Simulation summary

compound, space group, measured, theory, remark, result
InScO2, R-3m, -, r²SCAN, -, density 5.220 g/cm³; mean distance to the nearest neighbour 2.091 Å; lattice constant a 3.373 Å; lattice constant c 18.58 Å; mean distance from the Sc site to its 2 nearest neighbours 2.052 Å
MnSi2, P6422, MnSi2 (tetragonal): density = 5.24 g/cm³, r²SCAN, -, density 5.363 g/cm³; mean distance to the nearest neighbour 2.464 Å; lattice constant a 4.322 Å; lattice constant c 6.380 Å; mean distance from the Mn site to its 10 nearest neighbours 2.483 Å
TaNb3Pd8, C2/m, -, r²SCAN, -, density 11.66 g/cm³; mean distance to the nearest neighbour 2.785 Å; lattice constant a 9.364 Å; lattice constant b 8.411 Å; lattice constant c 4.832 Å; β of the conventional cell 101.1 °
La2Cr2O3S2, I4/mmm, -, r²SCAN, not the ground state, density 5.509 g/cm³; mean distance to the nearest neighbour 2.322 Å; lattice constant a 4.069 Å; lattice constant c 17.98 Å; mean distance from the Cr site to its 2 nearest neighbours 2.035 Å
Y4Bi3Sb, Cmmm, -, r²SCAN, -, density 7.353 g/cm³; mean distance to the nearest neighbour 3.136 Å; lattice constant a 8.905 Å; lattice constant b 12.59 Å; lattice constant c 4.449 Å; mean distance from the Bi site to its 6 nearest neighbours 3.155 Å
PtGaAl2, Cmcm, -, r²SCAN, -, density 8.027 g/cm³; mean distance to the nearest neighbour 2.565 Å; lattice constant a 3.766 Å; lattice constant b 8.911 Å; lattice constant c 7.861 Å; mean distance from the Pt site to its 9 nearest neighbours 2.608 Å
ordered MgSe0.6Te0.4, Imm2, -, HSE06, -, density 3.501 g/cm³; mean distance to the nearest neighbour 2.620 Å; lattice constant a 4.352 Å; lattice constant b 21.88 Å; lattice constant c 6.112 Å; mean distance from the Mg site to its 4 nearest neighbours 2.668 Å
Sr2AlTaO6, R-3, -, PBEsol, -, density 6.786 g/cm³; mean distance to the nearest neighbour 2.074 Å; lattice constant a 5.494 Å; lattice constant c 13.46 Å; mean distance from the Sr site to its 3 nearest neighbours 2.699 Å
Cu2Ag2Al, I4/mmm, -, r²SCAN, -, density 8.557 g/cm³; mean distance to the nearest neighbour 2.591 Å; lattice constant a 2.942 Å; lattice constant c 16.59 Å; mean distance from the Cu site to its 13 nearest neighbours 2.729 Å
ordered Mo0.5W0.5S3, P4/n, -, HSE06, -, density 3.666 g/cm³; mean distance to the nearest neighbour 2.137 Å; lattice constant a 5.758 Å; lattice constant c 12.90 Å; mean distance from the S site to its first shell of neighbours 2.226 Å
Cs2ThI2Br4, C2/m, -, r²SCAN, -, density 4.579 g/cm³; mean distance to the nearest neighbour 3.127 Å; lattice constant a 14.58 Å; lattice constant b 8.067 Å; lattice constant c 6.605 Å; β of the conventional cell 90.95 °
Pd2AuSbSn, P3m1, -, r²SCAN, -, density 10.89 g/cm³; mean distance to the nearest neighbour 2.720 Å; lattice constant a 4.492 Å; lattice constant c 5.673 Å; mean distance from the Sb site to its 8 nearest neighbours 2.915 Å
SnPbSe2, P63mc, -, r2SCAN+rVV10, -, density 6.028 g/cm³; mean distance to the nearest neighbour 2.786 Å; lattice constant a 4.007 Å; lattice constant c 19.17 Å; mean distance from the Pb site to its 4 nearest neighbours 3.005 Å
Sn7GeAs8Se8, P2, -, r2SCAN+D3(BJ), -, density 5.119 g/cm³; mean distance to the nearest neighbour 2.490 Å; lattice constant a 5.352 Å; lattice constant b 11.94 Å; lattice constant c 10.83 Å; β of the conventional cell 90.00 °
ordered InP0.25Sb0.75, P-4m2, -, r²SCAN, -, density 5.440 g/cm³; mean distance to the nearest neighbour 2.748 Å; lattice constant a 4.524 Å; lattice constant c 12.76 Å; mean distance from the In site to its 4 nearest neighbours 2.770 Å
Pb4SiGe5, Cm, -, r²SCAN, -, density 6.948 g/cm³; mean distance to the nearest neighbour 2.566 Å; lattice constant a 22.42 Å; lattice constant b 4.337 Å; lattice constant c 6.228 Å; β of the conventional cell 105.6 °
Sc5FePo6, P-31m, -, PBEsol, not the ground state, density 8.055 g/cm³; mean distance to the nearest neighbour 2.933 Å; lattice constant a 7.393 Å; lattice constant c 6.684 Å; mean distance from the Po site to its 6 nearest neighbours 2.978 Å
In2HfBr2I4, C2/m, -, HSE06, -, density 4.904 g/cm³; mean distance to the nearest neighbour 2.900 Å; lattice constant a 13.59 Å; lattice constant b 8.163 Å; lattice constant c 8.160 Å; β of the conventional cell 126.4 °
Nb2InC, R-3m, Nb2InC (P63/mmc): density = 8.3 g/cm³, r²SCAN, -, density 8.142 g/cm³; mean distance to the nearest neighbour 2.404 Å; lattice constant a 3.188 Å; lattice constant c 21.74 Å; mean distance from the Nb site to its 3 nearest neighbours 2.185 Å
SrLaAg2Sn2, P-3m1, -, r²SCAN, -, density 6.768 g/cm³; mean distance to the nearest neighbour 3.008 Å; lattice constant a 4.832 Å; lattice constant c 8.248 Å; mean distance from the Sn site to its 3 nearest neighbours 2.791 Å
Sn2Pt2S2Te5Se, Cm, -, PBEsol, -, density 7.912 g/cm³; mean distance to the nearest neighbour 2.596 Å; lattice constant b 7.822 Å; lattice constant c 8.702 Å; β of the conventional cell 128.4 °; mean distance from the Sn site to its first shell of neighbours 2.621 Å
MgMoS4, P2/c, -, r²SCAN, -, density 3.368 g/cm³; mean distance to the nearest neighbour 2.319 Å; lattice constant a 5.672 Å; lattice constant b 7.225 Å; lattice constant c 5.980 Å; β of the conventional cell 90.04 °
β-InCl, Cmcm, density = 4.18 g/cm³ (red form), HSE06, -, density 3.999 g/cm³; mean distance to the nearest neighbour 2.823 Å; lattice constant a 4.411 Å; lattice constant b 12.63 Å; lattice constant c 4.480 Å; mean distance from the Cl site to its 5 nearest neighbours 3.119 Å
CdZn3W4Se16, P2, -, PBEsol, -, density 7.100 g/cm³; mean distance to the nearest neighbour 2.434 Å; lattice constant a 8.305 Å; lattice constant b 7.647 Å; lattice constant c 8.522 Å; β of the conventional cell 94.36 °